Computed values

a-GaZnO (Ga:Zn = 2:1), Ga atom (with a share of the trapped electrons; neighbours O at 1.87, 1.90 and 1.91 Å; nearest metal Ga at 2.41 Å; 2.29 Å from the defect) at interstitial H (charge -1; as a hydroxyl; nearest metals Ga at 2.3 Å, Zn at 2.5 Å, Ga at 2.7 Å, Zn at 2.8 Å and Ga at 2.9 Å)
functional: r²SCAN
remark: a learned potential made the glass; metals trap two of the electrons
increase in s-electron count within the atomic sphere relative to the same atom without the defect: 0.12

(0001) face of β-Si3N4 bearing 6.0 NH2 and 6.0 NH per 100 Å², reaction N-H* + SiMe2(OMe)2 → N-SiMe2(OMe)* + MeOH (first ligand exchange), calculated in a cell of 1.50 square nanometers
functional: r²SCAN+rVV10
ΔZPE‡ relative to the adsorbed pre-reaction complex: -0.07 eV
zero-point vibrational energy (ZPVE) correction to the transition state energy with respect to the isolated reactants: -0.05 eV
change in zero-point energy upon adsorption, before any reaction: 0.02 eV
zero-point energy correction to the reaction energy (separated reactants to separated products): -0.02 eV

a Ge vacancy near the interface of HfO2 on Ge(001), 1.8 Å into the Ge from interface 1, the upper (001) face of Ge against HfO2, at a site bonded to 4 Ge
functional: HSE
remark: one site in one model
net spin moment of the cell at charge -3: 1 μB
minimum Ge–Ge distance across the vacancy (q = -3): 3.05 Å
largest local magnetic moment by Hirshfeld analysis, on Ge, charge state -3: 0.14 μB

polar orthorhombic (Pca21) Hf0.75Zr0.25O2 with Ca on 3.12% of the cation sites and compensating vacancies on 1.56% of the O sites, stress-free, one quasi-random Hf23Zr8CaO63 cell, uniform polarization reversal with oxygen crossing the cation planes, through Pbcm
functional: HSE06 on r²SCAN+rVV10 geometries
remark: not checked against measurements
energy barrier for polarization reversal: 186.1 meV per formula unit

monoclinic ZrO2(-111) hydroxylated to 4.5 bridged OH groups/nm², Hf atom (bonded to 4 Br, and to 2 O of the surface) of intact adsorbed HfBr4, coverage 0.75 × 10¹⁴ cm⁻²
functional: HSE06 ΔSCF on r²SCAN+rVV10 geometries
remark: its lab check passed, but had no case like this; its calibration, in a metal, may not carry over; a bond of the surface opens; less sure for a transition metal in a compound
EB(Hf 4f7/2) (adsorbate-free surface E_vac = 0, calibrated to one experimental line): 21.60 eV

a-InZnO (In:Zn = 1:3), Zn atom (with a share of the trapped electrons; neighbours O at 1.94, 2.02 and 2.04 Å; nearest metal Zn at 2.69 Å; 1.44 Å from the defect) at an O vacancy with one H 3.0 Å away (charge -1; as H on metal; the missing O was bonded to 1 In and 3 Zn; the metals nearest to the vacant site are Zn at 1.4 Å, Zn at 1.5 Å, In at 2.1 Å, Zn at 2.5 Å and Zn at 3.2 Å)
functional: r²SCAN
remark: such values missed their lab check; a learned potential made the glass; it may ionize in a larger cell; metals trap two of the electrons, and in HSE06 such forms are almost never as stable as charge +1
⁶⁷Zn quadrupolar coupling constant C_Q: -11.6 MHz
asymmetry ηQ of the quadrupole coupling tensor: 0.21

a regular Si-Si bond near the interface of SiO2 on Si0.75Ge0.25(001) strained to Si, 1.6 Å into the Si0.75Ge0.25 from interface 1, total charge 0, reaction: Si-Si + H2S → Si-SH + H-Si
functional: r²SCAN+rVV10
remark: one path at one site in one model; an end point may not be fully relaxed; more than one step, with one saddle converged; not checked against measurements
energy of the transition state with respect to the neutral site plus free H2S: 2.45 eV

Ge on Hf's site near the interface of monoclinic HfO2(001) on amorphous SiO2, 0.5 Å into the monoclinic HfO2 from interface 2, at a site bonded to 7 O
functional: HISS
remark: one site in one model; involves a charge at which the stack's own anions bond to each other; the same calculation in HSE06 missed its lab check
(+2/0) charge transition level above the VBM of monoclinic HfO2: 1.73 eV

Ga3AlP4 in P-43m, Er on Al's site, an ordered alloy, in the growth that favours it most, with chemical potentials relative to the elements of -2.61 eV for Er and -0.44 eV for Al
functional: r²SCAN with HSE06 band edges
remark: the guest's 4f shell is frozen; not checked against measurements
formation energy at the VBM for charge state 0: 2.43 eV
E_form (EF at midgap): 2.43 eV

the reaction N(CH3)2* → CH3NCH2* + H* on Si/Ti-terminated Ti5Si3(0001)
functional: optB88-vdW//rev-vdW-DF2
remark: the same calculation in rev-vdW-DF2 missed its lab check; the program warned about an electronic state; the saddle has no imaginary mode on a rigid slab; the saddle is mainly another motion than the bond's breaking
activation energy from the adsorbed reactant: 0.80 eV

Ni2Al3 in P-3m1, He migration by the interstitial mechanism, at the highest saddle for diffusion in three dimensions, He next to 2 Ni and 1 Al
functional: r²SCAN
Bader charge on He: -0.23 e
Bader atomic volume of helium: 4.0 Å3

amorphous SiO2 with a surface OH density of 4.1 nm⁻², reaction O-H* + O-La(OH)2* → (O)2La(OH)* + H2O (condensation; following O-H* + LaCp3 → O-La(C5H5)2* + CpH and then O-La(C5H5)2* + H2O → O-La(C5H5)(OH)* + CpH and then O-La(C5H5)(OH)* + H2O → O-La(OH)2* + CpH; the grafted La is bonded to two O and three OH of the surface), calculated in a cell of 1.45 square nanometers
functional: HSE06-D3(BJ)//r²SCAN+rVV10 with a ωB97M-V cluster correction
remark: not checked against measurements; one patch of a glass that a learned potential made; other bonds change too
energy of desorption of the volatile reaction product: 0.94 eV

molybdenum in Im-3m, ordered substitutional alloy with Sb occupying 1/16 of the Mo sites, Mo15Sb cell in Pm-3m, no net charge, uniaxial-stress tension in [100], other stress components zero
functional: r²SCAN
remark: not checked against measurements; earlier instabilities weren't tested
ideal tensile strength (first maximum of the true stress): 24.1 GPa
engineering tensile strain at peak stress: 13.7 %
change in ideal tensile strength relative to the pure host: -23.7 %

elementary step HCOOH* → COOH* + H* on EtCp-covered Rh(111) (1.9 EtCp nm⁻²), 1.57 nm² of surface per periodic cell
functional: rev-vdW-DF2
remark: not checked against measurements
energy change of the surface reaction, each species adsorbed on its own: -0.71 eV

tungsten(IV) selenide, Se primary knock-on atom (PKA), 2H, struck atom bonded to 3 W, 168-atom supercell, T = 0 K, r2SCAN+rVV10 lattice, kick direction near 3° off [11-20], 47° from pointing at a bonded neighbour, straight-line path 0.2 Å from the Se atom 3.3 Å in front
functional: r²SCAN molecular dynamics
peak kinetic energy of any non-PKA atom (6.91 eV recoil): 1.2 eV
peak kinetic energy of any non-PKA atom (9.95 eV recoil): 1.9 eV
peak kinetic energy of any non-PKA atom (14.3 eV recoil): 2.8 eV
peak kinetic energy of any non-PKA atom (17.2 eV recoil): 4.5 eV
peak kinetic energy of any non-PKA atom (20.6 eV recoil): 6.8 eV
peak kinetic energy of any non-PKA atom (24.8 eV recoil): 9.9 eV

Si DB with Si_2O backbonding near the HfSiO4/Si(001) interface, 0.6 Å into the Si from interface 2, the lower (001) face of Si against HfSiO4, total charge 0, reaction: Si• + H2S → Si-SH + H
functional: r²SCAN
remark: one path at one site in one model; the bonds that change differ from those named; the released atom ends up bonded, not free; not checked against measurements
TS energy referenced to the separated reactants, neutral dangling bond and gas-phase H2S: 1.14 eV
energy of the final state with respect to the neutral dangling bond plus free H2S: 0.25 eV

2H-MoSe2 (P63/mmc) with F on 2.08% of the Se sites (6.7×10²⁰ cm⁻³), bulk layered crystal, periodic array of neutral dopants, at the undoped r2SCAN+rVV10 lattice, site symmetry m, no spin-orbit coupling
functional: TASK on r²SCAN+rVV10 geometries
remark: not checked against measurements; another form is close in energy, and other methods may prefer it; one dopant per cell can't show mixed charge states
free-carrier-to-dopant ratio n_free/N_dop (carriers in host bands): 0.00

the gas-phase protolysis AlF3 + (CH3)3CNH2 → Al((CH3)3CNH)F2 + HF
functional: collision-limit rate theory on CCSD(T)//ωB97X-D3(BJ)
remark: the same calculation in ωB97M-V missed its lab check on rates; no saddle was found, and the real rate may be far lower; the pair may be trapped as a complex
upper-bound log₁₀[k∞(100 °C)/(cm³ molec⁻¹ s⁻¹)]: -21.5
upper-bound log₁₀[k∞(200 °C)/(cm³ molec⁻¹ s⁻¹)]: -19.1
upper-bound log₁₀[k∞(300 °C)/(cm³ molec⁻¹ s⁻¹)]: -17.6
upper-bound log₁₀[k∞(400 °C)/(cm³ molec⁻¹ s⁻¹)]: -16.5

reaction 3 Al(CH3CH(CH2)CH3)3(g) + Ni(CO)4(g) → NiAl3(s) + 9 CH3C(CH2)CH3(g) + 4 CO(g) + 9/2 H2(g)
functional: CCSD(T) with measured sublimation enthalpies and rev-vdW-DF2's formation energy of the solid
ΔH(298 K) of reaction: 5.86 eV

anatase TiO2 in I41/amd, F on O's site next to Y on Ti's site, charge +1, spin 1/2, about C2v symmetry, nucleus: Y with 5 O at 2.14 to 2.33 Å and 1 F at 2.22 Å, part of the defect, 2.33 Å from the atom with the most spin
functional: PBEsol on HSE06 geometries
remark: a lower, rearranged state exists
Voronoi spin population of the atom: -0.001 electrons

MgF2(110), reaction Mg* + F* + CF3COOH(g) → Mg(CF3COO)* + HF(g) at a top Mg atom (originally bonded to 5 F), 1.58 nm² cell
functional: HSE06-D3(BJ)//r²SCAN+rVV10
remark: not checked against measurements
ligand-uptake reaction energy: -0.46 eV

a-Al2O3 on a-SiO2, O atom (bonded to 2 Si at 1.59 to 1.62 Å with an angle of 143°; 3.4 Å from the defect's centre; 1.0 Å into the amorphous SiO2 from the interface) at interstitial H (charge +1; 2.3 Å into the amorphous SiO2 from the interface) in a stack
functional: HSE06 ΔSCF
remark: atoms' shifts narrowly missed their lab check; one small model of the interface; includes a wider rearrangement of the stack
O 1s core-level shift relative to the same atom in the defect-free structure: 0.42 eV

hafnium–thallium neutral-atom pair in isolation, lowest-energy electronic solution found, head-on encounter, energy as ECM
functional: scalar-relativistic r²SCAN
remark: not checked against measurements
distance of closest approach r0 at E = 300 eV: 1.018 Å
distance of closest approach r0 at E = 1000 eV: 0.776 Å
distance of closest approach r0 at E = 3000 eV: 0.587 Å

isolated slab with 8 metal-atom layers built from bulk P42/nmc HfO2 in the (112) orientation, indices based on a 3.6 × 3.6 × 5.2 Å unit cell, Cl substituted for 1 O per 36 Å² on each face, 2 Cl per O removed
functional: PBEsol on r²SCAN+rVV10 geometries
remark: not checked against measurements; the bare film is only metastable; it may have no barrier to the lower form; only metastable
formation energy of the Cl-substituted slab from the clean slab and HCl with loss of H2O, per O replaced by 2 Cl (negative if favourable): -2.635 eV